DFT results

| formula | symmetry | theory | ΔH_f [eV atom⁻¹] |
|---|---|---|---|
| ScMgRh | Pnma | r2SCAN | -0.62 |